* elementary step OH* → H* + O* over the silicon-terminated (10-11) facet of hexagonal MoSi2: r2SCAN+rVV10//rev-vdW-DF2 (remark: the same calculation in rev-vdW-DF2 missed its lab check) activation barrier from the adsorbed reactant 1.02 eV
* (0001)-oriented α-Al2O3 with 10.2 HF/nm² adsorbed on a previously adsorbate-free surface, removal of one surface atom as AlF3(g), cell area 1.37 nm²: r2SCAN+rVV10 (remark: not checked against measurements; a rebuilt layer, which a real surface needn't reach; an upper bound) removal energy (at the easiest site found, with any ligands taken from the surface) 3.82 eV
* otherwise H-covered Si(001)-2×1, reaction SiHCl3(g) → SiHCl2* + Cl* (dissociative adsorption) at neighbouring atoms of two dimers in one row (bare Si and bare Si), 2.36 nm² cell: HSE06-D3(BJ)//r2SCAN+rVV10 (remark: r2SCAN+rVV10 missed its lab check on barriers) activation barrier (from the adsorbed state) 0.36 eV, transition-state energy (relative to the separated reactants) -0.23 eV, reverse barrier 2.58 eV, overall barrier (largest rise from any state to a later one) 0.36 eV
* gaseous Nb(SH)4⁻, triplet, anion of: tetrakis(sulfanyl)niobium: r2SCAN-D4//ωB97X-D3(BJ) (remark: the singlet is spin-contaminated, so the true gap may differ much; a ground state's spin is unsure) electronic energy of the singlet relative to the triplet 0.02 eV
* Ge(110) surface with all other surface sites capped by H, reaction AsH2C(CH3)3(g) → AsHC(CH3)3* + H* (dissociative adsorption) at two bonded surface atoms (bare Ge and bare Ge), surface supercell of 1.36 nm²: transition-state theory on rev-vdW-DF2//r2SCAN+rVV10 (remark: r2SCAN+rVV10 missed its lab check on barriers) log10 of the rate constant of crossing the barrier in s⁻¹ (from the adsorbed state, 300 °C) 7.1, log10 of the rate constant of crossing the barrier in s⁻¹ (from the adsorbed state, 400 °C) 8.0, log10 of the rate constant of crossing the barrier in s⁻¹ (from the adsorbed state, 500 °C) 8.6
* gaseous AlCl(OH2), name: aquachloroaluminium: PBE0-D3(BJ)//ωB97X-D3(BJ) (remark: not checked against measurements) vertical ionization energy 8.28 eV, adiabatic ionization energy 7.49 eV, adiabatic electron affinity (the anion is in loosely held pieces) 0.37 eV, anion vertical detachment energy (the anion is in loosely held pieces) 0.82 eV
* CH overlayer on CoSi2(110) with both Co and Si exposed, A = 1.21 nm²: optB88-vdW//rev-vdW-DF2 (remark: not checked against measurements; the surface itself rearranges) mean formation energy per adsorbate (9.9 per nm², against CH4(g) and H2(g)) 1.33 eV, mean formation energy per adsorbate (12.4 per nm², against CH4(g) and H2(g)) 1.68 eV
* gaseous TiCl2(NMe2)2, name: dichlorobis(dimethylamido)titanium: ωB97M-V without VV10//ωB97X-D3(BJ) dipole moment 4.36 D